## α-quartz silicon dioxide (#154), substitutional N impurity at the O site complexed with a substitutional N impurity at the O site, charge -1, spin 1/2, about C1 symmetry, nucleus: O with 2 Si at 1.60 to 1.63 Å, 2.68 Å from the atom with the most spin
PBEsol on HSE06 geometries results
remark: HSE06, which gave the structure, may spread the hole too far
isotropic hyperfine parameter a for ¹⁷O: -11.2 MHz
anisotropic part b of the ¹⁷O hyperfine interaction (A∥ = a_iso + 2b): -4.33 MHz
nuclear quadrupole coupling constant of ¹⁷O: -4.95 MHz
spin density integrated over the atom's Voronoi cell: 0.026 electrons

## amorphous InGaZnO4, O atom (neighbours Ga at 1.96 Å (which has 4 O), Ga at 2.00 Å (4 O), Ga at 2.02 Å (5 O), In at 2.17 Å (5 O); 2.41 Å from the defect) at an O vacancy (charge +2; the missing O was bonded to 1 In, 2 Ga and 1 Zn; nearest metals In at 2.3 Å, Zn at 2.3 Å, Ga at 2.4 Å, Ga at 2.7 Å and Ga at 2.9 Å)
r²SCAN ΔSCF results
remark: not checked against measurements; a learned potential made the glass; includes a lasting rearrangement of the glass; without the cell's charged background, about 0.2 eV higher per unit of positive charge
oxygen 1s core-level binding energy minus its mean value in the film without defects: 1.04 eV